Calculated properties

Formula  Symmetry  Case  Method  Remark  Result
In-Zn-O in the amorphous phase (In:Zn at. ratio 5:1)  -  Zn atom (bonded to 4 O; 3.07 Å from the defect) at an O vacancy (charge +2; the missing O was bonded to 2 In and 1 Zn; nearest metals Zn at 2.3 Å, In at 2.3 Å, In at 2.5 Å, Zn at 3.0 Å and Zn at 3.1 Å)  r2SCAN  such values missed their lab check; a learned potential made the glass  ⁶⁷Zn C_Q -18.6 MHz; electric field gradient asymmetry parameter 0.67
PtSi  Pnma  (001) surface, MnP-type structure, axes b < a < c, 17.9 Å slab, relaxed in the 1×1 cell, cut between atomic planes 0.98 Å apart, with Si outermost on both sides, for the Pt atom 1.29 Å below the outermost atom  r2SCAN  in r2SCAN the structure is unstable, or nearly so, even before it's strained  atomic displacement along the outward surface normal from the bulk-truncated position 0.07 Å; displacement parallel to the surface from the ideal bulk site 0.03 Å; Bader charge -1.11 e; shortest Pt-Si interatomic distance 2.42 Å
the reactant complex of the gas-phase ligand exchange NiCl2 + AlH(CH3)2 → NiHCl + Al(CH3)2Cl  -  triplet  PW6B95-D3(BJ)//ωB97X-D3(BJ)  not checked against measurements  ΔH_298 with respect to the isolated reactants -117.9 kJ/mol
gaseous WBr3F2  -  -  ωB97M-V//ωB97X-D3(BJ)  -  multiplicity of the electronic ground state 2